HSE06 predicts that AlOBr in #29 has a computed band gap Eg of 4.38 eV.

r2SCAN predicts that PdAu₄ in #12 has a computed band gap Eg of 0.00 eV.

r2SCAN gives La12Co6Bi in Im-3 a computed band gap Eg of 0.00 eV.

HSE06 predicts that K₂CuRhCl₆ in #225 has a computed band gap Eg of 1.46 eV.

HSE06 gives SrRuF₆ in #2 a computed band gap Eg of 2.44 eV.

r2SCAN+rVV10 predicts that K3InBr4 in I4/mmm has a computed band gap Eg of 2.56 eV.

HSE06 gives Sr₈As₃PBr₄ in #166 a computed band gap Eg of 2.08 eV.

HSE06 predicts that RbMgZnCl5 in C2/c has a computed band gap Eg of 5.97 eV.